Simulation summary

When MnCo₂ZnF₈ [Pm, monoclinic] is calculated with PBEsol (remark: doubtful: it includes the strain energy of another functional's geometry), the mixing energy relative to Co₃ZnF₈ and Mn₃ZnF₈ in the P2/m structure is 2.992 meV/atom.